Computed values

r2SCAN+rVV10 with HSE06 band edges predicts that a selenium-on-zinc antisite (Se_Zn) in ordered Cd0.25Zn0.75Se [P-4m2] (site 1d at 0 0 0.5) has a zero-phonon line for electron capture in charge state +1 of 1.48 eV, a structural relaxation energy after a defect of charge +1 captures an electron of 0.42 eV, an average phonon energy for electron capture in charge state +1 of 22 meV, a lower-bound Huang-Rhys factor for capture of an electron by the defect with charge +1 of 19.2, a classical barrier for nonradiative electron capture in the +1 charge state of 0.67 eV and a PL peak position for radiative electron capture by the +1 charge state of 1.06 eV.
r2SCAN with HSE06 band edges gives silver-site cadmium (Cd_Ag) in ordered Ba0.5Sr0.5AgTeF [P4mm] (in the growth that favours it most) a ΔEf(q = +1) with the Fermi energy at the VBM of -0.22 eV, a ΔEf(q = -1) with the Fermi energy at the VBM of 3.67 eV, a ΔEf(q = -2) with the Fermi energy at the VBM of 6.32 eV and a ΔEf(q = -3) with the Fermi energy at the VBM of 8.77 eV.
r2SCAN meta-GGA gives a randomly mixed alloy of Pd3Si0.75P0.25 [Pnma] a formation energy of -0.58 eV per atom.
HSE06 hybrid DFT predicts that a (10-11) slab of SrCa2O3 [P-3m1] (terminated by a half layer of Sr, with O beneath, from the bulk band edges) has an E_vac − E_CBM of -0.84 eV.
HSE06 hybrid DFT predicts that lanthanum-site zirconium (Zr_La) in La2NBr2F [Ibam] (remark: further charges may be stable) has a (+1/0) charge transition level above the VBM of 3.22 eV and a (+1/0) charge transition level below the CBM of 0.55 eV.
r2SCAN meta-GGA predicts that a (110) slab of A15 V3Sb [Pm-3n] (V-terminated, with V and V beneath) has a workfunction of 3.74 eV.
r2SCAN+rVV10 with HSE06 band edges gives a tellurium-on-sulfur antisite (Te_S) in Ga2TeS2 [I41md] a zero-phonon transition energy for hole capture by the q = -2 defect of 2.40 eV, a Franck–Condon relaxation energy on hole trapping by the -2 charge state of 0.52 eV, a mean phonon energy ħω for hole capture at q = -2 of 19 meV, a lower bound on the Huang–Rhys factor S for hole capture in charge state -2 of 27.6, a classical barrier ΔEb for non-radiative hole capture in the -2 charge state of 1.70 eV and a peak photon energy emitted if hole capture by the -2 charge state is radiative of 1.88 eV.
HSE06 hybrid DFT predicts that the zirconium–zirconium complex (Zr_Al–Zr_Al) in wurtzite aluminium nitride has an association energy for (Zr_Al-Zr_Al)^{+2} formed from Zr_Al^{+1} + Zr_Al^{+1} (energy cost of separating the pair) of -0.55 eV, an association energy for (Zr_Al-Zr_Al)^{+1} formed from Zr_Al^{0} + Zr_Al^{+1} (energy cost of separating the pair) of 0.58 eV, an association energy for (Zr_Al-Zr_Al)^{0} formed from Zr_Al^{0} + Zr_Al^{0} (energy cost of separating the pair) of 1.12 eV, an association energy for (Zr_Al-Zr_Al)^{-1} formed from Zr_Al^{-1} + Zr_Al^{0} (energy cost of separating the pair) of 1.59 eV and an association energy for (Zr_Al-Zr_Al)^{-2} formed from Zr_Al^{-1} + Zr_Al^{-1} (energy cost of separating the pair) of 1.34 eV.
r2SCAN with HSE06 band edges predicts that oxygen-site chlorine (Cl_O) in CaGeO3 (calcium metagermanate) [P-1] (site 2i at 0.09 0.1 0.1, in the growth that favours it most) has a ΔEf(q = +1) with the Fermi energy at the VBM of -1.34 eV, a ΔEf(q = 0) with the Fermi energy at the VBM of 2.68 eV and a ΔEf(q = -1) with the Fermi energy at the VBM of 5.82 eV.
r2SCAN meta-GGA predicts that a (100) slab of Ba4B2ON4 [Cmce] (Ba-terminated, with BN2 beneath) has a surface energy γ of 0.30 J/m2.
r2SCAN+rVV10 gives Pd2AuF6 [C2/m] a modulus of the Au atomic spin moment with SO coupling of 0.50 μ_B.
r2SCAN+rVV10 predicts that a (110) slab of Ag2FeSnSe4 [Pmn21] (FeSe-terminated, with Se beneath) has a surface energy γ of 0.37 J/m2.
r2SCAN meta-GGA gives a (110) slab of RhAs3 (rhodium triarsenide) [Im-3] (terminated by a half layer of As, with 2 As beneath) a workfunction of 4.82 eV.
HSE06 hybrid DFT gives a (10-10) slab of MgZnSnF6 [P312] (terminated by a half layer of SnF2, with Mg beneath, from the bulk band edges) an ionization potential (IP) of 6.84 eV.
r2SCAN+rVV10 with HSE06 band edges gives potassium-site strontium (Sr_K) in antifluorite dipotassium hexachloroplatinate (remark: further charges may be stable) a (+1/0) charge transition level above the VBM of 2.15 eV and a (+1/0) charge transition level below the CBM of 0.92 eV.
HSE06 hybrid DFT gives a (101) slab of SrZnPF [P4/nmm] (P-terminated, with ZnF beneath, from the bulk band edges) an E_vac − E_CBM of 3.14 eV.
r2SCAN meta-GGA predicts that the (0001) surface of Ti2AlC MAX phase [P63/mmc] (ending in Al over Ti) has a workfunction of 4.23 eV.
r2SCAN+U gives a (110) slab of Sr2CoTaO6 [Fm-3m] (terminated by a half layer of O, with Sr2CoTaO2 beneath, from the bulk band edges) an E_vac − E_CBM of 4.05 eV.
r2SCAN+rVV10 gives NbSe5 [Cmcm] a calculated VBM–CBM gap of 0.00 eV.
r2SCAN meta-GGA gives a (010) slab of Ag2ZnIn2S5 [Cm] (Ag2ZnIn2S5-terminated, with Ag2ZnIn2S5 beneath) a Δz of surface Zn (positive away from the slab center) of -0.61 angstrom, a Δz of surface In (positive away from the slab center) of -0.48 angstrom and a Δz of surface Ag (positive away from the slab center) of -0.47 angstrom.
r2SCAN with HSE06 band edges gives S vacancy in Ag2Ga2Se3S [C2] (in the growth that favours it most) a formation energy ΔEf with the Fermi level at the center of the bandgap of 1.38 eV.
HSE06 hybrid DFT gives F on Te's site in Rb2YScTe4 [P2/m] (site 2m at 0.24 0 0.7) a (+1/0) charge transition level above the VBM of 1.70 eV and a (+1/0) charge transition level below the CBM of 0.06 eV.
r2SCAN meta-GGA predicts that a (111) slab of CoNi3Si8 [Pm-3m] (terminated by 4 Si, with CoNi3 beneath) has a Δz of surface Si (positive away from the slab center) of -0.10 angstrom.
r2SCAN meta-GGA predicts that a randomly mixed alloy of (CrxFe1−x)2B (x = 0.25) [I4/mcm] (remark: The cell didn't keep the structure that is given, since the atoms of one kind of site moved 0.09 Å together, so its values are those of a distorted form) has a cell volume per atom of 9.2 Å³ per atom.